First-principles data

When Sn solute atom at the [1-10]-axis Σ3 symmetric tilt CSL boundary on the (112) plane of bcc W (one solute atom per 0.74 nm²) is calculated with RPBE (remark: the same calculation in r2SCAN missed its lab check), the segregation energy from a substitutional site in bulk W (negative if bound) (most stable site) is -0.42 eV.